First-principles data

PBEsol on HSE06 geometries gives a Co_Hf center in m-HfO2 (charge -2, spin 3/2, about C1 symmetry, nucleus: Hf with 7 O at 1.97 to 2.29 Å, 3.84 Å from the atom with the most spin) (remark: hardly checked against measurements for such a metal; the isotropic part lacks core polarization) an isotropic ¹⁷⁷Hf hyperfine coupling a of 4.84 MHz and an axial ¹⁷⁷Hf hyperfine coupling b (A∥ = a + 2b) of 0.28 MHz.
DD-PBE0 on HSE06 geometries gives N on O's site next to a vacancy of O in HfZrO4 [Pc] (polar orthorhombic phase, Hf and Zr in alternate (001) planes, charge 0, spin 1/2, on the O site with 1 Hf and 2 Zr at a mean 2.11 Å and the O site with 2 Hf and 2 Zr at a mean 2.19 Å, about C1 symmetry, nucleus: Hf with 5 O at 2.08 to 2.19 Å and 1 N at 2.13 Å, 3.93 Å from the atom with the most spin) (remark: the isotropic part lacks core polarization) an isotropic ¹⁷⁷Hf hyperfine coupling a of 56.7 MHz and an axial ¹⁷⁷Hf hyperfine coupling b (A∥ = a + 2b) of 6.85 MHz.